* tetragonal VTa$_{2}$W$_{3}$ (#123): r2SCAN+SOC mean atomic volume 16.0 Å3/atom
* Al2BP3 (P3m1), -1.5% biaxial strain in the (0001) plane, other dimensions held: DD-PBE0 computed smallest direct gap 2.055 eV